| formula | symmetry | system | functional | result |
|---|---|---|---|---|
| (100) Cu2Mn3O8 surface | C2/m, No. 12 | - | r2SCAN | E_vac − E_VBM 6.5 eV |
| ErZr2Fe9 | R-3m | (0001) surface | r2SCAN | surface energy per unit area 2.2 J/m2 |